Calculated properties

| compound | system | method | remark | activation energy of the vacancy hop relative to Zr's own (barrier difference less binding) [eV] |
|---|---|---|---|---|
| Ag on Zr's site in amorphous Ni50Zr50 | mean over sites | RPBE on r²SCAN geometries | the same calculation in r2SCAN missed its lab check; a learned potential made the glass; only 1 site gave a value; sites were chosen for an easy hop of the host's atom | 0.31 |
| substitutional Sn on the Zr site in amorphous Ni50Zr50 | mean over sites | PBEsol on r²SCAN geometries | the same calculation in r2SCAN missed its lab check; a learned potential made the glass; only 2 sites gave a value; sites were chosen for an easy hop of the host's atom | 0.08 |
| Na on Zr's site in amorphous Zr41Si11N48 | mean over sites | RPBE on r²SCAN geometries | not checked against measurements; a learned potential made the glass; other atoms move most in some hops; some hops don't start from their lowest state; some hops differ from the host atom's; sites were chosen for an easy hop of the host's atom | -1.17 |